DFT results

We ran HSE06 hybrid DFT on Be_Si-Mg_Si in 4H-silicon carbide (remark: Be_Si–Mg_Si(-4) may not be converged; shallow levels aren't counted) and found that its minimum stable defect charge q is -4 e.
We ran HSE06 hybrid DFT on C_O-La_Zr in monoclinic zirconium oxide (remark: shallow levels aren't counted) and found that its minimum stable defect charge q is -3 e.
When Al_Hf-Sn_Hf in monoclinic hafnium dioxide (P21/c) is calculated with HSE06 hybrid DFT (remark: shallow levels aren't counted), the minimum stable defect charge q is -3 e.
We ran HSE06 hybrid DFT on Cl_O-Y_Al in α-aluminium oxide (remark: the host may rearrange around Cl_O–Y_Al(-1); shallow levels aren't counted) and found that its minimum stable defect charge q is -1 e.
We ran HSE06 hybrid DFT on La_Hf-P_Si in tetragonal hafnium orthosilicate (I41/amd) (remark: La_Hf–P_Si(-4) has rearranged away from the named sites; some electrons of La_Hf–P_Si(-4) may be the host's own; La_Hf–P_Si(-4) may not be converged; shallow levels aren't counted) and found that its minimum stable defect charge q is -4 e.
We ran HSE06 hybrid DFT on La_Hf-La_Zr in monoclinic ordered Hf0.5Zr0.5O2 (Pc) (compositionally ordered alloy) (remark: shallow levels aren't counted) and found that its minimum stable defect charge q is -2 e.
We ran HSE06 hybrid DFT on Sc_Ga-Ga_i in hexagonal gallium(III) nitride (remark: the host may rearrange around Sc_Ga–Ga_i(-1); shallow levels aren't counted) and found that its minimum stable defect charge q is -1 e.
We ran HSE06 hybrid DFT on F_O-Mg_Si in alpha-quartz silicon dioxide (remark: shallow levels aren't counted) and found that its minimum stable defect charge q is -1 e.
We ran HSE06 hybrid DFT on Na on Zn's site next to a vacancy of Zn in wurtzite ZnO (P63mc) (remark: shallow levels aren't counted) and found that its minimum stable defect charge q is -3 e.
When P on Ge's site next to a vacancy of Ge in zinc-blende SiGe (F-43m) (an ordered alloy) is calculated with HSE06 hybrid DFT (remark: P_Ge–v_Ge(-1) can rearrange into a lower defect; the host may rearrange around P_Ge–v_Ge(-1); P_Ge–v_Ge can rearrange into a lower defect; shallow levels aren't counted), the minimum stable defect charge q is -1 e.
When C_O-H_i in beta-gallia (C2/m) is calculated with HSE06 hybrid DFT (remark: shallow levels aren't counted), the minimum stable defect charge q is -1 e.
We ran HSE06 hybrid DFT on C_B-Mg_B in h-boron nitride (P63/mmc) (remark: C_B–Mg_B(-2) has rearranged away from the named sites; shallow levels aren't counted) and found that its minimum stable defect charge q is -2 e.
When S on N's site next to a vacancy of N in wurtzite AlN (P63mc) is calculated with HSE06 hybrid DFT (remark: shallow levels aren't counted), the minimum stable defect charge q is -2 e.